[r2SCAN] D022 HfAl₃(112) slab in I4/mmm: surface energy = 1.64 J/m²
[PBEsol] Zr₆Ni₂N in C2/m: magnetization M = 0.00 μB/atom